First-principles data

[GGA-PBEsol] Si(100)-(2×1) with coadsorbed OH and H (one pair per dimer, all OH along one edge of the dimer row), band of the O-H stretch of OH bonded to Si (3 modes per cell) at the reacting site before the step O-H* + HfCl4 → O-HfCl3* + HCl, 1.2 nm² cell (remark: not checked against measurements; rough, from few k-points): IR intensity per cell summed over both in-plane directions = 200 km/mol
[GGA-PBEsol] β-Si3N4(0001) with 6.0 NH2/nm² and 6.0 NH/nm², band of the umbrella of CH3 bonded to C (2 modes per cell) at the reacting site after the step N-H* + Hf(MeCp)2Me(OMe) → N-Hf(MeCp)2(OMe)* + CH4, 1.5 nm² cell (remark: not checked against measurements; the product may have lower forms): per-cell infrared absorption intensity for light polarized normal to the surface = 1.8 km/mol
[r2SCAN+rVV10] OH-terminated α-cristobalite SiO2(101) with 4.9 single Si-OH groups per nm², band of the N-H stretch of NH bonded to Hf and N (one mode per cell) at the reacting site after the step O-HfCl3* + N2H4 → O-HfCl2(NHNH2)* + HCl (earlier: HfCl4 binds at O-H and loses Cl as HCl), 1.6 nm² cell (remark: not checked against measurements; the product may have lower forms): per-cell infrared absorption intensity for light polarized normal to the surface = 2.3 km/mol
[rev-vdW-DF2] OH-covered monoclinic HfO2(-111) (2.3 terminal OH nm⁻², 2.3 bridging OH nm⁻²), band of the antisymmetric deformation of CH3 bonded to C (2 modes per cell) at the reacting site after the step O-H* + ZnEt2 → O-ZnEt* + C2H6, 1.3 nm² cell (remark: not checked against measurements; the product may have lower forms): per-cell infrared absorption intensity for light polarized normal to the surface = 1.3 km/mol
[r2SCAN+rVV10] hydroxylated α-Al2O3(0001) surface with 15.3 bridging OH groups per nm², band of the O-H stretch of hydrogen-bonded OH bonded to two Al (the 3rd highest in wavenumber of 3 such; one mode per cell) at the reacting site after the step O-H* + SiMe3Cl → O-SiMe3* + HCl, 1.4 nm² cell (remark: not checked against measurements; the product may have lower forms): per-cell infrared absorption intensity for light polarized normal to the surface = 0.5 km/mol
[r2SCAN+rVV10] 4H-SiC(0001), with one OH on each top Si atom, band of the antisymmetric deformation of CH3 bonded to Si (6 modes per cell) at the reacting site after the step O-H* + SiMe3(NMe2) → O-SiMe3* + HNMe2, 1.0 nm² cell (remark: not checked against measurements; an idealized termination; the product may have lower forms): per-cell infrared absorption intensity for light polarized normal to the surface = 7.4 km/mol